Computed values

According to r²SCAN, wurtzite-derived Mg₂SbN₃ has an electron Fröhlich coupling constant of 0.552, a stabilisation energy of the electron polaron of 46 meV, an electron polaron mass of 0.26 m0, a Fröhlich coupling constant α for holes of 1.35, a stabilisation energy of the hole polaron of 115 meV and an average energy of the polar longitudinal-optic modes of 83 meV.
At the r²SCAN level, Ca₃Ge(SO₄)₂(OH)₆·3H₂O in P6₃/mmc, hexagonal shows an electron Fröhlich coupling constant of 2.71, a stabilisation energy of the electron polaron of 173 meV, an electron polaron mass of 0.94 m0, a Fröhlich coupling constant α for holes of 7.19 and an average energy of the polar longitudinal-optic modes of 62 meV.
At the r²SCAN level, AlBiO₃ in Pcca, orthorhombic shows an electron Fröhlich coupling constant of 2.14, a stabilisation energy of the electron polaron of 102 meV, an electron polaron mass of 0.59 m0, a Fröhlich coupling constant α for holes of 3.79, a stabilisation energy of the hole polaron of 186 meV and a polaron-renormalised hole mass of 2.9 m0.
At the r²SCAN+rVV10 and r²SCAN level, PdB₂S₄O₁₆ in P1̄, triclinic shows an electron Fröhlich coupling constant of 10.7, a Fröhlich coupling constant α for holes of 7.91 and an average energy of the polar longitudinal-optic modes of 100 meV.
According to r²SCAN, Ca5N2S2 in C2/m has an electron Fröhlich coupling constant of 1.41, a stabilisation energy of the electron polaron of 69 meV, an electron polaron mass of 0.51 m0, a Fröhlich coupling constant α for holes of 3.24, a stabilisation energy of the hole polaron of 161 meV and a polaron-renormalised hole mass of 4.2 m0.
At the r²SCAN level, BaGaTaO5 in C2/c shows an electron Fröhlich coupling constant of 2.58, a stabilisation energy of the electron polaron of 185 meV, an electron polaron mass of 1.3 m0, a Fröhlich coupling constant α for holes of 5.42, a stabilisation energy of the hole polaron of 408 meV and an average energy of the polar longitudinal-optic modes of 69 meV.
At the r²SCAN level, monolithium phosphate in Pna2₁, orthorhombic shows an electron Fröhlich coupling constant of 2.46, a stabilisation energy of the electron polaron of 212 meV, an electron polaron mass of 0.91 m0, a Fröhlich coupling constant α for holes of 8.82 and an average energy of the polar longitudinal-optic modes of 84 meV.
According to r²SCAN, NaCdPO4 in Pnma has an electron Fröhlich coupling constant of 2.35, a stabilisation energy of the electron polaron of 134 meV, an electron polaron mass of 0.71 m0 and an average energy of the polar longitudinal-optic modes of 55 meV.